Calculated properties

formula  space group  case  theory  remark  lowest antisite pair formation energy [eV]
Hf2Mn3Ir  R-3m  -  DFT (r2SCAN)  -  0.48
B2 NiZn  -  -  DFT (r2SCAN)  -  1.12
WSi  P2_13  -  DFT (r2SCAN)  -  2.43
MnRuAs4  P2/m  -  DFT (r2SCAN)  -  -0.35
FeNi4  I4/m  -  DFT (r2SCAN)  -  -0.04
CuAu-type NiPt  -  -  DFT (r2SCAN)  -  0.58
Y2CuTe  Cmcm  -  DFT (r2SCAN)  -  1.23
Mg2Sn2Sb3P  C2  elements: metals  r²SCAN+rVV10  -  0.64
LaCoAsH  P4/nmm  -  DFT (r2SCAN)  another defect is cheaper  3.78
antiperovskite Ca3TlN  -  elements: metals  DFT (r2SCAN)  -  3.54
Ca2OsSi2  C2/m  -  DFT (r2SCAN)  -  2.01
Li2Ni3Sb2  R3m  -  r²SCAN+rVV10  -  0.23
FeCo4Al  C2/m  -  DFT (r2SCAN)  -  -0.05
AgHg2BS4  Pmn21  -  hybrid DFT (HSE06)  -  0.26
B20 RhSi  P213  -  DFT (r2SCAN)  -  3.67
LaNi4Cu  P-6m2  -  DFT (r2SCAN)  -  -0.01
Zr3Cu4Si2  P-62m  -  DFT (r2SCAN)  -  0.93
AgAl3As2Te2  Pm  elements: metals  r²SCAN+rVV10  -  -0.06
NaInTe2  I4/mcm  elements: metals  r²SCAN+rVV10  -  1.98
ordered AuTe0.5S0.5  Cm  -  r²SCAN+rVV10  -  1.35
CaLaGa2  Amm2  -  DFT (r2SCAN)  -  0.09
Mn5GeSi2  Amm2  -  DFT (r2SCAN)  -  -0.07
AgCdGaSe3  Cm  -  r²SCAN+rVV10  -  0.15
wurtz-stannite Li2CdSnS4  -  -  r²SCAN+rVV10  -  0.28